Simulation summary

formula & space group & case & method & vacuum work function [eV] \\
\hline
monoclinic Ta$_2$Nb$_4$CN$_5$ & C2/m & (100) face, 5.6 Å thick film & GGA-PBEsol & 3.55 \\